Calculated properties

free pair of neutral selenium and tungsten atoms, lowest electronic state found / scalar-relativistic r2SCAN / energy of the second-lowest electron configuration found relative to the lowest at r = 1.4 Å 0.86 eV / energy of the second-lowest electron configuration found relative to the lowest at r = 1.5 Å 0.85 eV / energy of the second-lowest electron configuration found relative to the lowest at r = 1.6 Å 0.86 eV / energy of the second-lowest electron configuration found relative to the lowest at r = 1.8 Å 0.48 eV / energy of the second-lowest electron configuration found relative to the lowest at r = 2 Å 0.02 eV / energy of the second-lowest electron configuration found relative to the lowest at r = 2.2 Å 0.42 eV
free pair of neutral zinc and lutetium atoms, lowest electronic state found / scalar-relativistic r2SCAN / energy of the second-lowest electron configuration found relative to the lowest at r = 2.6 Å 0.45 eV / energy of the second-lowest electron configuration found relative to the lowest at r = 2.8 Å 0.30 eV
free pair of neutral helium and manganese atoms, lowest electronic state found / scalar-relativistic r2SCAN / energy of the second-lowest electron configuration found relative to the lowest at r = 0.4 Å 0.18 eV / energy of the second-lowest electron configuration found relative to the lowest at r = 0.45 Å 0.09 eV / energy of the second-lowest electron configuration found relative to the lowest at r = 0.5 Å 0.04 eV / energy of the second-lowest electron configuration found relative to the lowest at r = 0.6 Å 0.02 eV / energy of the second-lowest electron configuration found relative to the lowest at r = 0.7 Å 0.08 eV / energy of the second-lowest electron configuration found relative to the lowest at r = 0.8 Å 0.24 eV
free pair of neutral arsenic and cadmium atoms, lowest electronic state found / scalar-relativistic r2SCAN / energy of the second-lowest electron configuration found relative to the lowest at r = 2 Å 0.56 eV / energy of the second-lowest electron configuration found relative to the lowest at r = 2.2 Å 0.10 eV / energy of the second-lowest electron configuration found relative to the lowest at r = 2.4 Å 0.28 eV / energy of the second-lowest electron configuration found relative to the lowest at r = 2.6 Å 0.60 eV